Simulation summary

gaseous BCl2(OSiH3) (name: dichloro(siloxy)borane) was studied in CCSD(T)//ωB97X-D3(BJ) (remark: not checked against measurements), where its vertical ionization energy equals 11.65 eV and its adiabatic ionisation potential (AIP) equals 10.79 eV.
Within B2GP-PLYP-D3(BJ)//ωB97X-D3(BJ), gaseous Pd(allyl)2 (name: bis(allyl)palladium) (remark: not checked against measurements; spin-contaminated) is found to have a vertical ionization energy of 7.84 eV and an adiabatic ionisation potential (AIP) of 7.51 eV.